r2SCAN+rVV10 run on glassy Ta3N5, reaction Ta-N + NH3 → Ta-NH2 + H-N of one molecule with one Ta-N bond, at one 2.2 Å bond picked for a low transition state and for a low product, with the attacked Ta bonded to 6 N, and the leaving N to 3 Ta at angles of 94° and 172° to the bond (remark: this method missed its lab check on reaction energies; a learned potential made the glass; other bonds change too; the search is unsure in glasses with a metal; the attacked bond doesn't fully break) finished: reaction free energy (25 °C, 1 bar of each gas) = -0.06 eV, reaction free energy (400 °C, 1 bar of each gas) = 0.62 eV, reaction free energy (900 °C, 1 bar of each gas) = 1.49 eV
r2SCAN+rVV10 run on amorphous LaAlO3, reaction Al-O + CH3OH → Al-OCH3 + H-O of one molecule with one Al-O bond, at one 1.78 Å bond picked for a low transition state and for a low product, with the attacked Al bonded to 4 O, and the leaving O to 3 Al and 1 La at angles of 91°, 92° and 175° to the bond (remark: this method missed its lab check on reaction energies; a learned potential made the glass; other bonds change too; the search is unsure in glasses with a metal; the attacked bond doesn't fully break) finished: reaction free energy (25 °C, 1 bar of each gas) = 0.06 eV, reaction free energy (400 °C, 1 bar of each gas) = 0.83 eV, reaction free energy (900 °C, 1 bar of each gas) = 1.82 eV
r2SCAN+rVV10 run on amorphous SrTiO3, reaction Ti-O + HCl → Ti-Cl + H-O of one molecule with one Ti-O bond, at one 1.83 Å bond picked as typical, with the attacked Ti bonded to 5 O, and the leaving O to 2 Ti and 2 Sr at angles of 90°, 94° and 129° to the bond (remark: this method missed its lab check on reaction energies; a learned potential made the glass; other bonds change too; the search is unsure in glasses with a metal; the molecule falls apart with no barrier; the attacked bond doesn't fully break) finished: reaction free energy (25 °C, 1 bar of each gas) = 0.75 eV, reaction free energy (400 °C, 1 bar of each gas) = 1.36 eV, reaction free energy (900 °C, 1 bar of each gas) = 2.16 eV
r2SCAN+rVV10 run on fluorinated silicate glass (SiOF) containing 7 at.% F (Si36F8O68 cell), reaction Si-F + H2S → Si-SH + HF of one molecule with one Si-F bond, at one 1.58 Å bond picked as typical, with the attacked Si bonded to F at 1.58, O at 1.60, O at 1.60 and O at 1.62 Å, and the leaving F to 1 Si (remark: this method missed its lab check on reaction energies; the glass is a bond-switching model) finished: reaction free energy ΔG (T = 25 °C, p = 1 bar for each gas, byproduct desorbed into the gas) = 1.11 eV, reaction free energy ΔG (T = 400 °C, p = 1 bar for each gas, byproduct desorbed into the gas) = 1.14 eV, reaction free energy ΔG (T = 900 °C, p = 1 bar for each gas, byproduct desorbed into the gas) = 1.16 eV
r2SCAN+rVV10 run on glassy TiO2, reaction Ti-O + HCl → Ti-Cl + H-O of one molecule with one Ti-O bond, at one 1.92 Å bond picked for a low transition state, with the attacked Ti bonded to 5 O, and the leaving O to 3 Ti at angles of 101° and 131° to the bond (remark: this method missed its lab check on reaction energies; a learned potential made the glass; other bonds change too; the search is unsure in glasses with a metal; the attacked bond doesn't fully break) finished: reaction free energy (25 °C, 1 bar of each gas) = 0.58 eV, reaction free energy (400 °C, 1 bar of each gas) = 1.17 eV, reaction free energy (900 °C, 1 bar of each gas) = 1.94 eV
r2SCAN+rVV10 run on glassy Al3O3N, reaction Al-N + HCl → Al-Cl + H-N of one molecule with one Al-N bond, at one 1.97 Å bond picked for a low transition state and for a low product, with the attacked Al bonded to 2 O and 2 N, and the leaving N to 4 Al at angles of 106°, 113° and 117° to the bond (remark: this method missed its lab check on reaction energies; a learned potential made the glass; other bonds change too; the search is unsure in glasses with a metal; the molecule falls apart with no barrier; includes a lasting rearrangement of the glass) finished: reaction free energy (25 °C, 1 bar of each gas) = 0.50 eV, reaction free energy (400 °C, 1 bar of each gas) = 1.10 eV, reaction free energy (900 °C, 1 bar of each gas) = 1.88 eV
r2SCAN+rVV10 run on glassy HfSiO4, reaction Si-O + HCl → Si-Cl + H-O of one molecule with one Si-O bond, at one 1.61 Å bond picked for a low transition state, with the attacked Si bonded to 4 O, and the leaving O to 1 Si and 1 Hf at an angle of 109° to the bond (remark: this method missed its lab check on reaction energies; a learned potential made the glass; other bonds change too; the search is unsure in glasses with a metal; the molecule splits at another bond first; the attacked bond doesn't fully break) finished: reaction free energy (25 °C, 1 bar of each gas) = 0.57 eV, reaction free energy (400 °C, 1 bar of each gas) = 1.16 eV, reaction free energy (900 °C, 1 bar of each gas) = 1.91 eV
r2SCAN+rVV10 run on glassy InGaZnO4, reaction Zn-O + HBr → Zn-Br + H-O of one molecule with one Zn-O bond, at one 2.05 Å bond picked for a low transition state, with the attacked Zn bonded to 4 O, and the leaving O to 2 Ga and 2 Zn at angles of 99°, 113° and 126° to the bond (remark: this method missed its lab check on reaction energies; a learned potential made the glass; other bonds change too; the search is unsure in glasses with a metal; the molecule falls apart with no barrier) finished: reaction free energy (25 °C, 1 bar of each gas) = 0.43 eV, reaction free energy (400 °C, 1 bar of each gas) = 1.02 eV, reaction free energy (900 °C, 1 bar of each gas) = 1.79 eV
r2SCAN+rVV10 run on glassy SiO_x at x = 1.75 (Si40O70 structural model), reaction Si-Si + HCl → Si-Cl + H-Si of one molecule with one Si-Si bond, at one 2.38 Å bond picked as typical, with the attacked Si bonded to 3 O and 1 Si, and the leaving Si to 3 O and 1 Si at angles of 107°, 108° and 118° to the bond (remark: this method missed its lab check on reaction energies; the glass is a bond-switching model) finished: reaction free energy (25 °C, 1 bar of each gas) = 0.70 eV, reaction free energy (400 °C, 1 bar of each gas) = 1.32 eV, reaction free energy (900 °C, 1 bar of each gas) = 2.13 eV
r2SCAN+rVV10 run on glassy Sc2O3, reaction Sc-O + HF → Sc-F + H-O of one molecule with one Sc-O bond, at one 2.04 Å bond picked as typical, with the attacked Sc bonded to 5 O, and the leaving O to 4 Sc at angles of 88°, 89° and 134° to the bond (remark: this method missed its lab check on reaction energies; a learned potential made the glass; other bonds change too; the search is unsure in glasses with a metal; the molecule falls apart with no barrier; the attacked bond doesn't fully break) finished: reaction free energy (25 °C, 1 bar of each gas) = -0.27 eV, reaction free energy (400 °C, 1 bar of each gas) = 0.33 eV, reaction free energy (900 °C, 1 bar of each gas) = 1.11 eV
r2SCAN+rVV10 run on glassy ZrSiO4, reaction Si-O + H2 → Si-H + H-O of one molecule with one Si-O bond, at one 1.64 Å bond picked as typical, with the attacked Si bonded to 4 O, and the leaving O to 2 Si at an angle of 120° to the bond (remark: this method missed its lab check on reaction energies; a learned potential made the glass; other bonds change too; the search is unsure in glasses with a metal) finished: reaction free energy (25 °C, 1 bar of each gas) = 2.28 eV, reaction free energy (400 °C, 1 bar of each gas) = 2.74 eV, reaction free energy (900 °C, 1 bar of each gas) = 3.36 eV
r2SCAN+rVV10 run on amorphous WO3, reaction W-O + H2S → W-SH + H-O of one molecule with one W-O bond, at one 1.94 Å bond picked for a low transition state, with the attacked W bonded to 5 O, and the leaving O to 2 W at an angle of 105° to the bond (remark: this method missed its lab check on reaction energies; a learned potential made the glass; other bonds change too; its cells are open ones, with large voids; the search is unsure in glasses with a metal; the attacked bond doesn't fully break; counted from a lower form of the glass) finished: reaction free energy (25 °C, 1 bar of each gas) = -0.15 eV, reaction free energy (400 °C, 1 bar of each gas) = 0.45 eV, reaction free energy (900 °C, 1 bar of each gas) = 1.21 eV
r2SCAN+rVV10 run on a-C:H with 36 at.% H (modeled as C96H54), reaction C=C + NH3 → C(NH2)-CH of one molecule with one C=C bond, at one 1.34 Å bond picked as typical, with the attacked C bonded to 1 H and 2 C, and the double bond's other C to 3 C at angles of 117° and 126° to the bond (remark: this method missed its lab check on reaction energies; the glass is a bond-switching model) finished: reaction free energy (25 °C, 1 bar of each gas) = 1.99 eV, reaction free energy (400 °C, 1 bar of each gas) = 2.68 eV, reaction free energy (900 °C, 1 bar of each gas) = 3.58 eV
r2SCAN+rVV10 run on Si-rich a-SiN:H with 13 at.% H (Si52N56H16 model), reaction Si-Si + H2 → Si-H + H-Si of one molecule with one Si-Si bond, at one 2.6 Å bond picked for a low transition state, with the attacked Si bonded to 2 N and 2 Si, and the leaving Si to 1 N and 3 Si at angles of 109°, 112° and 126° to the bond (remark: this method missed its lab check on reaction energies; the glass is a bond-switching model) finished: reaction free energy (25 °C, 1 bar of each gas) = 0.39 eV, reaction free energy (400 °C, 1 bar of each gas) = 0.90 eV, reaction free energy (900 °C, 1 bar of each gas) = 1.59 eV